DFT results

Q: What does PBEsol ΔSCF on HSE06 geometries give for a Si atom (bonded to 3 C at 1.84 to 1.85 Å; 2.2 Å from the defect's centre; 1.2 Å into the 4H-SiC from the interface at the Si face (0001) of 4H-SiC) at an O vacancy with added F (charge 0; spin moment 1 μB; 1.0 Å into the amorphous SiO2 from the interface at the Si face (0001) of 4H-SiC) in a stack of SiO2 on the basal planes of 4H-SiC (remark: atoms' shifts narrowly missed their lab check; one small model of the interface; the frozen core made Si's shifts 12% too large in test molecules)?
A: The Si 2p initial-state shift with respect to the average binding energy in the interior of the 4H-SiC without the defect is 0.16 eV and the final-state contribution to the Si 2p core-level shift relative to the mean line inside defect-free 4H-SiC is -0.21 eV.